Ti2GeSi3 [C2221], (110) surface, 6.0 Å film / GGA-PBEsol / average DOS within approximately ±0.2 eV of the Fermi level: 0.785 states/eV per atom
wurtzite GaSb [P63mc], (10-10) surface, 7.5 Å film / WC / electron affinity χ: 4.07 eV; vs lab value: GaSb (zincblende, F-43m): electron affinity = 4.03 eV (300 K)
(010)-oriented Al3AsSb2 surface [Imm2], film thickness 19.1 Å / PBE+D3 (remark: doubtful: it includes the strain energy of another functional's geometry) / surface formation energy: 0.71 J m⁻²
Pt2Mo-type VNi2 [Immm], (001) surface, 11.3 Å film / GGA-PBEsol / surface formation energy: 3.05 J m⁻²